First-principles data

Compound	System	Theory	Remark	Result
a Ge dangling bond (backed by two Si and one Ge) near the interface of SiO2 on relaxed Si0.25Ge0.75(001)	0.9 Å into the Si0.25Ge0.75 from interface 1, total charge 0, reaction: Ge• + HF → Ge-F + H	RPBE	one path at one site in one model; the released atom ends up bonded, not free; an end point may not be fully relaxed; the products have a lower arrangement; not checked against measurements	formation energy of the final state from the neutral dangling bond and gas-phase HF 0.46 eV
SiH3(NMe2) adsorbed on hydroxylated monoclinic ZrO2(001), with 7.5 bridging OH per nm²	coverage 0.93 per nm², reacted: SiC2H10N (with H from the surface, on O and Zr)	ωB97M-V//r2SCAN+rVV10	not checked against measurements; other products may be lower	energy of reactive adsorption from the gas phase, negative for exothermic adsorption -1.24 eV